DFT results

harmonic transition-state theory on r2SCAN+rVV10//rev-vdW-DF2 predicts that the reaction AlH* → Al* + H* on Al-terminated D023-ZrAl3(110) (remark: the same calculation in rev-vdW-DF2 missed its lab check on barriers) has a log10 of the forward rate constant in s⁻¹ (200 °C) of 7.6, a log10 of the forward rate constant in s⁻¹ (300 °C) of 8.5, a log10 of the forward rate constant in s⁻¹ (400 °C) of 9.2 and a log10 of the backward rate constant in s⁻¹ (300 °C, per site at unit coverages) of 7.1.
harmonic transition-state theory on RPBE//rev-vdW-DF2 gives the reaction chd* → cyclo[CH2CHCHCHCHCH]* + H* on Mo(110) precovered with 2.3 (EtCp) per nm² (1.75 nm² cell, chd: 1,3-cyclohexadiene) (remark: may be too fast, as any rise to the separated fragments isn't counted; the reactant is unbound in this method, so this means little) a log10 of the forward rate constant in s⁻¹ (200 °C) of 11.8, a log10 of the forward rate constant in s⁻¹ (300 °C) of 12.1 and a log10 of the forward rate constant in s⁻¹ (400 °C) of 12.3.
harmonic transition-state theory on r2SCAN+rVV10//rev-vdW-DF2 gives the decomposition of Si3H8* to SiH3SiH2SiH2* + H* over silicon-terminated Mo3Si(110) with preadsorbed bromine (7.4 atoms/nm²) (1.35 nm² of surface per periodic cell) (remark: the same calculation in rev-vdW-DF2 missed its lab check on clean surfaces' barriers; it may split as it lands; the layer rearranges into a higher form than its reference, and a lower one may exist; only an estimate, as no saddle converged) a log10 of the forward rate constant in s⁻¹ (200 °C) of -0.5, a log10 of the forward rate constant in s⁻¹ (300 °C) of 1.5 and a log10 of the forward rate constant in s⁻¹ (400 °C) of 2.9.
harmonic transition-state theory on optB88-vdW//rev-vdW-DF2 predicts that the reaction Al(acac)(CH3)* → Al(acac)* + CH3* on Al/Cu-terminated η2-CuAl(001) (axes b < c < a) (acac: acetylacetonate) (remark: the same calculation in rev-vdW-DF2 missed its lab check on barriers; the barrier may be too low, as DFT didn't follow the whole path; a much lower path may exist) has a log10 of the forward rate constant in s⁻¹ (200 °C) of -5.8, a log10 of the forward rate constant in s⁻¹ (300 °C) of -2.4, a log10 of the forward rate constant in s⁻¹ (400 °C) of 0.0 and a log10 of the backward rate constant in s⁻¹ (300 °C, per site at unit coverages) of 2.6.
harmonic transition-state theory on r2SCAN+rVV10//rev-vdW-DF2 predicts that the reaction SiHCl3* → SiHCl2* + Cl* on Si-terminated NbSi2(10-12) precovered with 7.8 CH3 per nm² (1.53 nm² of surface per periodic cell) (remark: the same calculation in rev-vdW-DF2 missed its lab check on clean surfaces' barriers; the surface itself rearranges; the barrier may be too high, as the path starts above the reactants' lowest state; the layer rearranges into a higher form than its reference, and a lower one may exist; may include a further rebuilding of the surface; the barrier may be too low, as DFT didn't follow the whole path) has a log10 of the forward rate constant in s⁻¹ (200 °C) of -15.9, a log10 of the forward rate constant in s⁻¹ (300 °C) of -10.9, a log10 of the forward rate constant in s⁻¹ (400 °C) of -7.4 and a log10 of the backward rate constant in s⁻¹ (300 °C, per site at unit coverages) of -10.7.
harmonic transition-state theory on r2SCAN+rVV10//rev-vdW-DF2 predicts that the reaction Rh(CH2CHCH2)(CO)2* → Rh(CH2CHCH2)(CO)* + CO* on Rh(111) precovered with 2.0 CH2CHCH2 per nm² (1.01 nm² cell) (remark: the same calculation in rev-vdW-DF2 missed its lab check on clean surfaces' barriers; no saddle, as the path falls straight to the products; the slab's lower magnetic state isn't used; may be too fast, as any rise to the separated fragments isn't counted) has a log10 of the forward rate constant in s⁻¹ (200 °C) of 13.0, a log10 of the forward rate constant in s⁻¹ (300 °C) of 13.1, a log10 of the forward rate constant in s⁻¹ (400 °C) of 13.1 and a log10 of the reaction probability per collision from the gas (300 °C, if the layer doesn't block it) of 0.0.
harmonic transition-state theory on r2SCAN+rVV10//rev-vdW-DF2 gives SiH2I2(ads) → SiHI2(ads) + H(ads) on Ni-terminated δ-Ni2Si(100) (axes b < a < c), Si-precovered at 13.4 nm⁻² (1.05 nm² of surface per periodic cell) (remark: the same calculation in rev-vdW-DF2 missed its lab check on clean surfaces' barriers; the surface itself rearranges) a log10 of the forward rate constant in s⁻¹ (200 °C) of 9.9, a log10 of the forward rate constant in s⁻¹ (300 °C) of 10.4, a log10 of the forward rate constant in s⁻¹ (400 °C) of 10.8, a log10 of the backward rate constant in s⁻¹ (300 °C, per site at unit coverages) of -6.2 and a log10 of the reaction probability per collision from the gas (300 °C) of -1.2.
harmonic transition-state theory on RPBE//rev-vdW-DF2 gives the reaction Ni(Me-amd)2* → Ni(CH3NC(CH3)NCH2)(Me-amd)* + H* on Ni/Si-terminated NiSi(111) precovered with 5.2 Cl per nm² (1.54 nm² cell, Me-amd: N,N'-dimethylacetamidinate) (remark: the layer rearranges into a higher form than its reference, and a lower one may exist; the search may have missed a lower arrangement of the layer; may be too fast, as any rise to the separated fragments isn't counted) a log10 of the forward rate constant in s⁻¹ (200 °C) of 2.3, a log10 of the forward rate constant in s⁻¹ (300 °C) of 4.2, a log10 of the forward rate constant in s⁻¹ (400 °C) of 5.5 and a log10 of the reaction probability per collision from the gas (300 °C, if the layer doesn't block it) of -15.7.
harmonic transition-state theory on r2SCAN+rVV10//rev-vdW-DF2 gives the reaction SiH3Cl* → SiH2Cl* + H* on Si-terminated PtSi(011) (axes b < a < c) precovered with 6.3 Cl per nm² (1.58 nm² cell) (remark: the same calculation in rev-vdW-DF2 missed its lab check on clean surfaces' barriers) a log10 of the forward rate constant in s⁻¹ (200 °C) of 4.1, a log10 of the forward rate constant in s⁻¹ (300 °C) of 5.3, a log10 of the forward rate constant in s⁻¹ (400 °C) of 6.2 and a log10 of the reaction probability per collision from the gas (300 °C, if the layer doesn't block it) of -8.1.
harmonic transition-state theory on RPBE//rev-vdW-DF2 predicts that the reaction CoCp(CO)2* → Co(cyclo[CCHCHCHCH])(CO)2* + H* on Co/Si-terminated CoSi2(110) (remark: it probably has a faster way to split) has a log10 of the forward rate constant in s⁻¹ (200 °C) of 4.2, a log10 of the forward rate constant in s⁻¹ (300 °C) of 5.9, a log10 of the forward rate constant in s⁻¹ (400 °C) of 7.0, a log10 of the backward rate constant in s⁻¹ (300 °C, per site at unit coverages) of 2.8 and a log10 of the reaction probability per collision from the gas (300 °C) of -10.1.
harmonic transition-state theory on optB88-vdW//rev-vdW-DF2 predicts that the reaction CH3OH* → CH2OH* + H* on Ir(111) precovered with 1.9 hfac per nm² (1.61 nm² cell, hfac: hexafluoroacetylacetonate) (remark: the same calculation in rev-vdW-DF2 missed its lab check on clean surfaces' barriers) has a log10 of the forward rate constant in s⁻¹ (200 °C) of 2.7, a log10 of the forward rate constant in s⁻¹ (300 °C) of 4.4, a log10 of the forward rate constant in s⁻¹ (400 °C) of 5.6 and a log10 of the backward rate constant in s⁻¹ (300 °C, per site at unit coverages) of 6.0.
harmonic transition-state theory on RPBE//rev-vdW-DF2 predicts that RuOF4(a) → RuF4(a) + O(a) on the Ru(0001) surface with a preadsorbed zinc density of 15.7 atoms/nm² (1.02 nm² of surface per periodic cell) (remark: an adsorbed state may be short-lived; the barrier may be far too high, as the path may not begin at the reactant's lowest pose; may be too fast, as any rise to the separated fragments isn't counted) has a log10 of the forward rate constant in s⁻¹ (200 °C) of 1.8, a log10 of the forward rate constant in s⁻¹ (300 °C) of 3.5 and a log10 of the forward rate constant in s⁻¹ (400 °C) of 4.7.
harmonic transition-state theory on optB88-vdW//rev-vdW-DF2 gives the reaction SiH3CH3* → CH3* + SiH3* on Si-terminated MnP-type RhSi(011) (axes b < a < c) precovered with 4.4 CH2CHCH2 per nm² (1.58 nm² of surface per periodic cell) (remark: the same calculation in rev-vdW-DF2 missed its lab check on clean surfaces' barriers; the barrier may be too high, as the path starts above the reactants' lowest state; the layer rearranges into a higher form than its reference, and a lower one may exist) a log10 of the forward rate constant in s⁻¹ (200 °C) of -36.8, a log10 of the forward rate constant in s⁻¹ (300 °C) of -28.5, a log10 of the forward rate constant in s⁻¹ (400 °C) of -22.6 and a log10 of the reaction probability per collision from the gas (300 °C, if the layer doesn't block it) of -40.0.
harmonic transition-state theory on rev-vdW-DF2 gives the reaction (Cp)* + O* → cyclo[CCHCHCHCH]* + OH* on Cu(111) (remark: this method missed its lab check on barriers) a log10 of the forward rate constant in s⁻¹ (200 °C, per site at unit coverages) of 2.2, a log10 of the forward rate constant in s⁻¹ (300 °C, per site at unit coverages) of 4.1, a log10 of the forward rate constant in s⁻¹ (400 °C, per site at unit coverages) of 5.4 and a log10 of the backward rate constant in s⁻¹ (300 °C, per site at unit coverages) of 9.0.
harmonic transition-state theory on r2SCAN+rVV10//rev-vdW-DF2 predicts that transfer of a CH3CH(CH2)CH3 ligand from adsorbed Al(CH3CH(CH2)CH3)2(EtCp) to the Al-terminated RuAl(100) surface, leaving Al(CH3CH(CH2)CH3)(EtCp)* (remark: the same calculation in rev-vdW-DF2 missed its lab check on barriers; an adsorbate's ring lies on the surface, and has nearly left its metal) has a log10 of the forward rate constant in s⁻¹ (200 °C) of 7.0, a log10 of the forward rate constant in s⁻¹ (300 °C) of 7.8 and a log10 of the forward rate constant in s⁻¹ (400 °C) of 8.3.
harmonic transition-state theory on optB88-vdW//rev-vdW-DF2 predicts that the surface reaction CH3C_ads → CH3_ads + C_ads at the Al-terminated (10-11) surface of Ni2Al3 (remark: the same calculation in rev-vdW-DF2 missed its lab check on barriers) has a log10 of the forward rate constant in s⁻¹ (200 °C) of -4.2, a log10 of the forward rate constant in s⁻¹ (300 °C) of -1.2, a log10 of the forward rate constant in s⁻¹ (400 °C) of 0.9 and a log10 of the backward rate constant in s⁻¹ (300 °C, per site at unit coverages) of -2.9.
harmonic transition-state theory on r2SCAN+rVV10//rev-vdW-DF2 predicts that the reaction SiFI3* → SiI3* + F* on Mo/Si-terminated tetragonal MoSi2(110) (remark: the same calculation in rev-vdW-DF2 missed its lab check on barriers; the saddle has no imaginary mode on a rigid slab; it probably has a faster way to split; an earlier saddle may be higher) has a log10 of the forward rate constant in s⁻¹ (200 °C) of 5.1, a log10 of the forward rate constant in s⁻¹ (300 °C) of 6.4, a log10 of the forward rate constant in s⁻¹ (400 °C) of 7.3, a log10 of the backward rate constant in s⁻¹ (300 °C, per site at unit coverages) of 8.7 and a log10 of the reaction probability per collision from the gas (300 °C) of 0.0.
harmonic transition-state theory on rev-vdW-DF2 gives the reaction Al(C2H5)3* → Al(C2H5)2* + C2H5* on Al/Rh-terminated RhAl(110) precovered with 3.0 CH2CHCH2 per nm² (1.01 nm² cell) (remark: this method missed its lab check on clean surfaces' barriers; it may split as it lands; the barrier may be too high, as the path starts above the reactants' lowest state; no saddle was found on the path; may be too fast, as any rise to the separated fragments isn't counted) a log10 of the forward rate constant in s⁻¹ (200 °C) of 7.7, a log10 of the forward rate constant in s⁻¹ (300 °C) of 8.5 and a log10 of the forward rate constant in s⁻¹ (400 °C) of 9.1.
harmonic transition-state theory on RPBE//rev-vdW-DF2 predicts that the reaction PtO(CH2CHCH2)* → PtO* + CH2CHCH2* on Pt(111) (remark: DFT didn't follow the whole path) has a log10 of the forward rate constant in s⁻¹ (200 °C) of 6.4, a log10 of the forward rate constant in s⁻¹ (300 °C) of 7.5, a log10 of the forward rate constant in s⁻¹ (400 °C) of 8.3 and a log10 of the backward rate constant in s⁻¹ (300 °C, per site at unit coverages) of 4.3.
harmonic transition-state theory on optB88-vdW//rev-vdW-DF2 predicts that Mo(NH3)P(PF3)3* → MoP(PF3)3* + NH3* on the Mo/N-terminated β-Mo2N(001) surface (remark: the same calculation in rev-vdW-DF2 missed its lab check on barriers) has a log10 of the forward rate constant in s⁻¹ (200 °C) of 11.8, a log10 of the forward rate constant in s⁻¹ (300 °C) of 12.1 and a log10 of the forward rate constant in s⁻¹ (400 °C) of 12.3.
harmonic transition-state theory on r2SCAN+rVV10//rev-vdW-DF2 gives dissociation of adsorbed CH3NCH2 into adsorbed CH3N and CH2 on the (101) surface of θ-CuAl2, Al/Cu-terminated (remark: the same calculation in rev-vdW-DF2 missed its lab check on barriers) a log10 of the forward rate constant in s⁻¹ (200 °C) of -1.8, a log10 of the forward rate constant in s⁻¹ (300 °C) of 0.9, a log10 of the forward rate constant in s⁻¹ (400 °C) of 2.8, a log10 of the backward rate constant in s⁻¹ (300 °C, per site at unit coverages) of -2.6 and a log10 of the reaction probability per collision from the gas (300 °C) of -2.0.
harmonic transition-state theory on rev-vdW-DF2 gives the surface reaction CH3N(CH3)CHCH_ads → N(CH3)2_ads + C2H2_ads on NiAl(100), Al termination (remark: this method missed its lab check on barriers) a log10 of the forward rate constant in s⁻¹ (200 °C) of 9.1, a log10 of the forward rate constant in s⁻¹ (300 °C) of 10.1, a log10 of the forward rate constant in s⁻¹ (400 °C) of 10.8 and a log10 of the backward rate constant in s⁻¹ (300 °C, per site at unit coverages) of 4.5.
harmonic transition-state theory on rev-vdW-DF2 predicts that the surface reaction Si2H6(ads) → 2 SiH3(ads) on Si-terminated NiSi2(111) with 5.2 CH2CHCH2 per nm² coadsorbed (1.15 nm² of surface per periodic cell) (remark: this method missed its lab check on clean surfaces' barriers; the surface itself rearranges; the layer rearranges into a lower form than its reference; the layer has a lower arrangement that the search missed; counts from the reactant's rearranged layer; the search may have missed a lower arrangement of the layer; no saddle, and the path may rise further) has a log10 of the forward rate constant in s⁻¹ (200 °C) of -15.9, a log10 of the forward rate constant in s⁻¹ (300 °C) of -10.6 and a log10 of the forward rate constant in s⁻¹ (400 °C) of -6.8.
harmonic transition-state theory on optB88-vdW//rev-vdW-DF2 predicts that the reaction Hf(MeCp)(NH2)* → Hf(NH2)* + (MeCp)* on Hf/N-terminated HfN(100) (remark: the same calculation in rev-vdW-DF2 missed its lab check on barriers) has a log10 of the forward rate constant in s⁻¹ (200 °C) of -5.9, a log10 of the forward rate constant in s⁻¹ (300 °C) of -2.6, a log10 of the forward rate constant in s⁻¹ (400 °C) of -0.2 and a log10 of the backward rate constant in s⁻¹ (300 °C, per site at unit coverages) of 7.6.